formula  symmetry  system  method  remark  surface energy [J/m2]
(110) orthorhombic aluminum antimonide surface  Cmcm  8.4 Å film  GGA-PBEsol  -  0.49
AlCu  Pmmn  (001) surface, 15.5 Å film  r²SCAN  doubtful: it includes the strain energy of another functional's geometry  1.50
(11$\bar{2}$0) hexagonal MnCo surface  P$\bar{6}$m2  6.1 Å film  GGA-PBEsol  doubtful  3.26
(11$\bar{2}$0) 3R-copper indium oxide surface  -  10.1 Å film  vdW-DF-cx  doubtful: it includes the strain energy of another functional's geometry  1.17
CaBi2  Cmcm  (001) surface, 6.8 Å film  PET-OMat-S (machine-learned potential)  -  0.53
(001) NaCl-type cesium iodide surface  -  7.6 Å film  r²SCAN  doubtful: it includes the strain energy of another functional's geometry  0.08
(010) orthorhombic RuNiGe$_{2}$ surface  Pmn2$_{1}$  16.8 Å film  PET-OMat-S (machine-learned potential)  -  1.99
(010) monoclinic HgZn$_{5}$Te$_{6}$ surface  Cm  19.5 Å film  SevenNet-0 (machine-learned potential)  -  0.21
(100) tetragonal Ge$_{2}$Si$_{5}$C surface  I$\bar{4}$  13.2 Å film  PET-OMat-S (machine-learned potential)  -  1.38
GaAlN2  P3m1  (11-20) surface, 9.5 Å film  SevenNet-l3i5 (machine-learned potential)  -  1.92
(100) tetragonal hafnium titanate surface  I$\bar{4}$m2  5.9 Å film  PBE+U  doubtful: it includes the strain energy of another functional's geometry  0.91
(110) rock-salt scandium mononitride surface  Fm$\bar{3}$m  9.5 Å film  GGA-PBEsol  -  2.87
rock-salt SnTe  Fm-3m  (001) surface, 16.0 Å film  LDA  -  0.31
(100) tetragonal yttrium oxychloride surface  -  3.9 Å film  SevenNet-l3i5+D3(BJ) (machine-learned potential)  -  0.54
(10$\bar{1}$0) anti-CdI2-type tantalum hemicarbide surface  -  8.1 Å film  PET-MAD-S 1.6 (machine-learned potential)  -  3.81
(010) monoclinic KSb surface  P2$_{1}$/c  17.7 Å film  PBE+D3  doubtful: it includes the strain energy of another functional's geometry  0.44